Compound  Symmetry  Case  Functional  Remark  Result
Mo3Al  Pm-3n  Mo_i, in an interstitial hole (non-split), lowest formation energy among the sites found  PBEsol + dilute-defect thermodynamics  not checked against measurements  apparent defect formation energy at 300 °C, stoichiometric composition 7.61 eV; effective formation energy at 300 °C with 0.2 at.% excess Al 7.95 eV; effective formation energy at 300 °C with 0.2 at.% excess Mo 7.28 eV
TiSi2  Cmcm  Si_i, in an interstitial hole (non-split), lowest formation energy among the sites found  RPBE + dilute-defect thermodynamics  not checked against measurements  apparent defect formation energy at 300 °C, stoichiometric composition 4.03 eV; effective formation energy at 300 °C with 0.2 at.% excess Si 3.63 eV; effective formation energy at 300 °C with 0.2 at.% excess Ti 4.80 eV
RhSi  P213  Si vacancy  PBEsol + dilute-defect thermodynamics  the same calculation in r2SCAN missed its lab check on diffusion in compounds  apparent defect formation energy at 300 °C, stoichiometric composition 1.32 eV; effective formation energy at 300 °C with 0.2 at.% excess Rh 0.32 eV; effective formation energy at 300 °C with 0.2 at.% excess Si 2.63 eV
Ni2Al3  P-3m1  Ni_Al, mult. 1, site sym. -3m.  PBEsol + dilute-defect thermodynamics  not checked against measurements  apparent defect formation energy at 300 °C, stoichiometric composition 2.82 eV; effective formation energy at 300 °C with 0.2 at.% excess Al 3.35 eV; effective formation energy at 300 °C with 0.2 at.% excess Ni 1.95 eV
Pt2Si  I4/mmm  Si on Pt's site  PBEsol + dilute-defect thermodynamics  not checked against measurements  apparent defect formation energy at 300 °C, stoichiometric composition 2.75 eV; effective formation energy at 300 °C with 0.2 at.% excess Pt 4.69 eV; effective formation energy at 300 °C with 0.2 at.% excess Si 0.00 eV
Al3Hf  I4/mmm  V_Al, D0_22 phase, 2-fold Wyckoff position with site symmetry 4/mmm  PBEsol + dilute-defect thermodynamics  the same calculation in r2SCAN missed its lab check on diffusion in compounds  apparent defect formation energy at 300 °C, stoichiometric composition 2.24 eV; effective formation energy at 300 °C with 0.2 at.% excess Al 2.73 eV; effective formation energy at 300 °C with 0.2 at.% excess Hf 1.98 eV
Re2Al  I4/mmm  V_Re  PBEsol + dilute-defect thermodynamics  the same calculation in r2SCAN missed its lab check on diffusion in compounds  apparent defect formation energy at 300 °C, stoichiometric composition 2.74 eV; effective formation energy at 300 °C with 0.2 at.% excess Al 2.27 eV; effective formation energy at 300 °C with 0.2 at.% excess Re 3.21 eV
Al3Nb  I4/mmm  Nb_i, D0_22 phase, most stable open-site configuration found, dumbbells excluded  PBEsol + dilute-defect thermodynamics  not checked against measurements  apparent defect formation energy at 300 °C, stoichiometric composition 7.02 eV; effective formation energy at 300 °C with 0.2 at.% excess Al 8.76 eV; effective formation energy at 300 °C with 0.2 at.% excess Nb 5.72 eV
Al5Mo  R-3c  Al_Mo  PBEsol + dilute-defect thermodynamics  not checked against measurements  apparent defect formation energy at 300 °C, stoichiometric composition 0.90 eV; effective formation energy at 300 °C with 0.2 at.% excess Al 0.00 eV; effective formation energy at 300 °C with 0.2 at.% excess Mo 3.11 eV
Mo5Si3  I4/mcm  Mo on Si's site, site of multiplicity 8 and symmetry m.2m  RPBE + dilute-defect thermodynamics  not checked against measurements  apparent defect formation energy at 300 °C, stoichiometric composition 1.01 eV; effective formation energy at 300 °C with 0.2 at.% excess Mo 0.00 eV; effective formation energy at 300 °C with 0.2 at.% excess Si 2.59 eV
Ni3Si  Pm-3m  interstitial Si, Si-Ni dumbbell on Ni's site, oriented about ⟨100⟩  r2SCAN + dilute-defect thermodynamics  not checked against measurements; uses lower magnetic states in which it wasn't relaxed  apparent defect formation energy at 300 °C, stoichiometric composition 4.31 eV; effective formation energy at 300 °C with 0.2 at.% excess Ni 5.05 eV; effective formation energy at 300 °C with 0.2 at.% excess Si 3.56 eV
Al3Ti  I4/mmm  Al_Ti, D0_22 structure  PBEsol + dilute-defect thermodynamics  not checked against measurements  apparent defect formation energy at 300 °C, stoichiometric composition 1.27 eV; effective formation energy at 300 °C with 0.2 at.% excess Al 0.00 eV; effective formation energy at 300 °C with 0.2 at.% excess Ti 2.54 eV
Al3V  I4/mmm  vanadium-on-aluminum antisite defect, D0_22 phase, 2-fold Wyckoff position with site symmetry 4/mmm  PBEsol + dilute-defect thermodynamics  not checked against measurements  apparent defect formation energy at 300 °C, stoichiometric composition 1.26 eV; effective formation energy at 300 °C with 0.2 at.% excess Al 2.95 eV; effective formation energy at 300 °C with 0.2 at.% excess V 0.00 eV
NiSi  Pnma  Si on Ni's site  RPBE + dilute-defect thermodynamics  not checked against measurements  apparent defect formation energy at 300 °C, stoichiometric composition 2.17 eV; effective formation energy at 300 °C with 0.2 at.% excess Ni 3.75 eV; effective formation energy at 300 °C with 0.2 at.% excess Si -0.03 eV
CuAl  C2/m  V_Cu, multiplicity 2, point group 2/m at the site, lattice parameter β of 125 degrees  PBEsol + dilute-defect thermodynamics  the same calculation in r2SCAN missed its lab check on diffusion in compounds  apparent defect formation energy at 300 °C, stoichiometric composition 0.65 eV; effective formation energy at 300 °C with 0.2 at.% excess Al 0.36 eV; effective formation energy at 300 °C with 0.2 at.% excess Cu 0.85 eV
PdSi  Pnma  V_Si  r2SCAN + dilute-defect thermodynamics  this method missed its lab check on diffusion in compounds  apparent defect formation energy at 300 °C, stoichiometric composition 0.81 eV; effective formation energy at 300 °C with 0.2 at.% excess Pd 0.00 eV; effective formation energy at 300 °C with 0.2 at.% excess Si 1.54 eV